Task: estimate the revPBE+D3(BJ) result for a (11-20)-oriented surface of In2Ga2AlP5 (space group R3m) (4.0 Å thick film).
Answer: valence band maximum below the vacuum level 5.60 eV

In the lab, CaF2 (Fm-3m) shows an ionisation energy of 11.96 eV (printed as work function, Fermi energy plus half the gap).
Task: estimate the DFT-PBEsol result for a (1 1 1)-oriented surface of calcium fluoride (space group Fm-3m) (6.2 Å thick film).
Answer: valence band maximum below the vacuum level 8.06 eV

Task: estimate the DFT (LDA) result for the (11-20) surface of CdZn2Te3 (space group P3m1) (8.7 Å film).
Answer: valence band maximum below the vacuum level 5.38 eV

Task: estimate the HSEsol result for a (0 1 0)-oriented surface of Sb2SSeTe (space group P21/m) (4.1 Å thick film).
Answer: valence band maximum below the vacuum level 5.84 eV